| formula | symmetry | functional | ε2 at 3 eV excluding the intraband (Drude) term | ε2 at 5 eV excluding the intraband (Drude) term |
|---|---|---|---|---|
| cubic NiCoHfMg | No. 216 | r²SCAN | 12 | 9.2 |